Computed values

DD-PBE0 on HSE06 geometries predicts that the Li-Mg pair ($\mathrm{Li_{Al}}$–$\mathrm{Mg_{Al}}$) in wurtzite AlN (charge -1, spin 1, about Cs symmetry, nucleus: Al with 4 N at 1.85 to 1.91 Å, 1.85 Å from the atom with the most spin, mean of 2 alike) has a ²⁷Al quadrupolar coupling constant of 4.40 MHz and an integrated spin magnetization in the atom's Voronoi volume of -0.001 electrons. PBE0-D3(BJ) on r2SCAN+rVV10 geometries predicts that the reaction Ge-Ge + H2S → Ge-SH + H-Ge of one molecule with one Ge-Ge bond in GeSe (amorphous) (minimum encountered when sampling such bonds) (remark: the same calculation in r2SCAN+rVV10 missed its lab check on reaction energies; a learned potential made the glass) has an energy change on reaction, starting from the free gas and the gas-free glass (negative when favoured) of 0.15 eV. r2SCAN molecular dynamics gives the recoil ejection of Ga from the surface of pristine GaN(10-10) (primary knock-on atom Ga, 0.82 Å deeper than the outermost atom, 4 Ga–N bonds to the slab, directed along the normal toward vacuum, 0.99 nm² cell, 0 K) (remark: not checked against measurements; from the kinematics of one elastic head-on hit from behind, so not a sputtering threshold) an E$_{min}$ for He ions to deliver the threshold recoil of 67.1 eV, an E$_{min}$ for Ne ions to deliver the threshold recoil of 19.8 eV, an E$_{min}$ for Ar ions to deliver the threshold recoil of 14.9 eV, an E$_{min}$ for Kr ions to deliver the threshold recoil of 13.9 eV, an E$_{min}$ for Xe ions to deliver the threshold recoil of 15.2 eV and a threshold incident electron energy E$_{th}$ for knock-on ejection of 331 keV. r2SCAN gives substitutional N on an O site with added F near the amorphous HfO$_{2}$/amorphous In$_{2}$O$_{3}$ interface (0.6 angstroms inside the In$_{2}$O$_{3}$ (amorphous) from interface 1) (remark: one site in one model; its depth differs with its charge; not checked against measurements) a binding energy of F relative to a free F atom (positive if bound), charge state -1 before and after binding of 3.96 eV.